AuPS2 in Pm, +2% biaxial strain in the (100) plane / vdW-DF2 / E_strain: 5.713 meV per atom / average in-plane stress (σxx + σyy)/2 (tensile > 0): 1.815 GPa
orthorhombic MoW₃ in Immm, #71, (010)-plane biaxial strain: +2% / EAM (force field) / E_strain: 19.66 meV per atom / average in-plane stress (σxx + σyy)/2 (tensile > 0): 9.518 GPa
rhombohedral F₂FrK in R3̄m, #166, (0001)-plane biaxial strain: -1.2% / r²SCAN+SOC / E_strain: 0.979 meV per atom / average in-plane stress (σxx + σyy)/2 (tensile > 0): -0.554 GPa
tetragonal barium dioxide, -0.75% uniaxial strain parallel to [001] / r²SCAN+D3(BJ)-ATM / E_strain: 0.410 meV per atom / σ (uniaxial, tension positive): -1.084 GPa
orthorhombic vanadium disilicide (VSi₂) in Fddd, #70, (100)-plane biaxial strain: -0.5% / SevenNet-l3i5 (machine-learned potential) / E_strain: 0.590 meV per atom / average in-plane stress (σxx + σyy)/2 (tensile > 0): -1.473 GPa
tetragonal CeScSi in I4/mmm, #139, (001)-plane biaxial strain: -3% / HSE (remark: doubtful) / E_strain: 23.42 meV per atom / average in-plane stress (σxx + σyy)/2 (tensile > 0): -5.140 GPa
tetragonal Al₂GaP₂Sb in I4̄m2, #119, uniaxial strain ∥ [001]: -3.6%, transverse dimensions constant / rSCAN / E_strain: 11.20 meV per atom / σ (uniaxial, tension positive): -4.363 GPa
NaCl-type scandium monoselenide, (110) biaxial strain, ε∥ = +1.5%, ε⊥ = 0 / SevenNet-l3i5 (machine-learned potential) / E_strain: 5.344 meV per atom / average in-plane stress (σxx + σyy)/2 (tensile > 0): 2.683 GPa
tetragonal Bi₂Na₂O₂SSe in P4mm, #99, -0.75% uniaxial strain parallel to [001] / r²SCAN+D4 / E_strain: 0.258 meV per atom / σ (uniaxial, tension positive): -0.578 GPa
orthorhombic Mg₂STe₃Zn₂ in Pmm2, #25, uniaxial strain ∥ [100]: +3%, transverse dimensions constant / PET-MAD-S 1.6 (machine-learned potential) / E_strain: 5.675 meV per atom / σ (uniaxial, tension positive): 2.051 GPa
InGaAl2N4 in R-3m, +1% biaxial strain in the (0001) plane / r²SCAN / E_strain: 3.432 meV per atom / average in-plane stress (σxx + σyy)/2 (tensile > 0): 5.845 GPa
cubic BeTe₄Zn₃ in P4̄3m, #215, (111)-plane biaxial strain: -0.75% / GGA-PBEsol / E_strain: 1.164 meV per atom / average in-plane stress (σxx + σyy)/2 (tensile > 0): -0.870 GPa
MgSn5 in P-62m, +2.25% uniaxial strain along [0001], other dimensions held / r²SCAN (remark: doubtful) / E_strain: 3.285 meV per atom
orthorhombic AsPRh₃ in I2₁2₁2₁, #24, (100)-plane biaxial strain: +0.8% / PET-OMat-S (machine-learned potential) / E_strain: 1.669 meV per atom / average in-plane stress (σxx + σyy)/2 (tensile > 0): 2.253 GPa
orthorhombic Cu₂S₃Si in Imm2, #44, (010)-plane biaxial strain: -1.5% / LDA / E_strain: 4.509 meV per atom / average in-plane stress (σxx + σyy)/2 (tensile > 0): -2.753 GPa
Hf2Ge in I4/mcm, +4.5% uniaxial strain along [100] / MS0 / E_strain: 24.34 meV per atom / σ (uniaxial, tension positive): 8.928 GPa
tetragonal Cl₂LiRb in P4/nmm, #129, uniaxial strain ∥ [001]: +2.4%, transverse dimensions constant / GGA-PBEsol / E_strain: 1.431 meV per atom / σ (uniaxial, tension positive): 0.834 GPa
tetragonal Al₅P₄Sb in I4̄, #82, (001)-plane biaxial strain: -3% / PET-OMAD-S (machine-learned potential) / E_strain: 13.95 meV per atom / average in-plane stress (σxx + σyy)/2 (tensile > 0): -3.524 GPa
monoclinic HfNi₆Sc₃Zr₂ in C2/m, #12, (001)-plane biaxial strain: +1% / PET-MAD-S 1.6 (machine-learned potential) / E_strain: 2.621 meV per atom / average in-plane stress (σxx + σyy)/2 (tensile > 0): 1.117 GPa
trigonal Al₂GaN₂P in P3m1, #156, -1.5% uniaxial strain parallel to [112̄0] / SevenNet-l3i5 (machine-learned potential) / E_strain: 1.052 meV per atom / σ (uniaxial, tension positive): -1.660 GPa
tetragonal Hg₄MgSTe₄ in I4̄m2, #119, (001)-plane biaxial strain: +0.75% / r²SCAN / E_strain: 0.440 meV per atom / average in-plane stress (σxx + σyy)/2 (tensile > 0): 0.282 GPa
Ga2B4As3Sb3 in P3m1, -1% biaxial strain in the (0001) plane / r²SCAN / E_strain: 2.747 meV per atom / average in-plane stress (σxx + σyy)/2 (tensile > 0): -2.378 GPa
tetragonal Mg₂N₂Zn in I4/mmm, #139, -1% uniaxial strain parallel to [100] / r²SCAN / E_strain: 1.109 meV per atom / σ (uniaxial, tension positive): -2.674 GPa
MgZn2Se3 in I-4m2, -1% biaxial strain in the (001) plane / PET-OMat-S (machine-learned potential) / E_strain: 1.013 meV per atom / average in-plane stress (σxx + σyy)/2 (tensile > 0): -0.664 GPa